rubidium silver arsenide (RbAg2As) (P4/nmm) by DFT-r2SCAN -> net magnetization 0.00 μB/atom
tetragonal SrHfO3 (I4/mcm) by DFT-r2SCAN -> net magnetization 0.00 μB/atom
intermetallic Sr2Ir3Zn (P6_3/mmc) by DFT-r2SCAN (remark: the magnetic order is undecided) -> net magnetization 0.18 μB/atom
Co1 H4 O4 Zn1 (Cm) by r2SCAN+rVV10 -> net magnetization 0.00 μB/atom
As1 Cs1 O8 V2 (P-3) by DFT-r2SCAN -> net magnetization 0.00 μB/atom
2H-LiNbSe2 (P6_3/mmc) by r2SCAN+rVV10 -> net magnetization 0.00 μB/atom
MnRuSb (F-43m) by DFT-r2SCAN -> net magnetization 0.00 μB/atom
KIF6 (Fm-3m) by DFT-PBE -> net magnetization 0.00 μB/atom
intermetallic Li7Pd6Pb5 (P-62m) by DFT-r2SCAN -> net magnetization 0.00 μB/atom
intermetallic RePt3 (R-3m) by DFT-r2SCAN -> net magnetization 0.00 μB/atom
radium dysprosium bismuth oxide (Ra2DyBiO6) (Fm-3m) by r2SCAN+rVV10 (remark: 4f moments left out) -> net magnetization 0.00 μB/atom
intermetallic Mn3Os (I4mm) by DFT-r2SCAN -> net magnetization 0.00 μB/atom
AcPaO4 (I41/amd) by DFT-r2SCAN -> net magnetization 0.00 μB/atom
BaPt2Ga (P63/mmc) by DFT-r2SCAN -> net magnetization 0.00 μB/atom
intermetallic TiZn (P4/mmm) by DFT-r2SCAN -> net magnetization 0.00 μB/atom
lutetium copper sulfide (LuCuS2) (R-3m) by HSEsol -> net magnetization 0.00 μB/atom
F2 Fe1 O2 Sn1 (Cmmm) by r2SCAN+U -> net magnetization 0.00 μB/atom
lanthanum titanium oxide (LaTiO3) (R-3c) by DFT-PBE -> net magnetization 0.04 μB/atom [measured: LaTiO3 (phase not stated): saturation moment per atom = 0.0014 μB (4.2 K, weak ferromagnet)]
yttrium tantalum osmium boride (YTa3Os2B4) (Pmmm) by DFT-PBE -> net magnetization 0.00 μB/atom
As1 K1 Mn4 Se3 (Pm) by DFT-r2SCAN -> net magnetization 0.00 μB/atom
rubidium potassium iron fluoride (Rb2KFeF5) (Pmm2) by r2SCAN+U -> net magnetization 0.00 μB/atom
Ge1 Mn1 O3 (C2/c) by DFT-r2SCAN -> net magnetization 0.00 μB/atom
rubidium calcium uranium selenide (RbCaU2Se4) (R-3m) by DFT-PBE -> net magnetization 0.78 μB/atom
sodium lithium chloride (NaLi2Cl3) (Pnnm) by DFT-r2SCAN -> net magnetization 0.00 μB/atom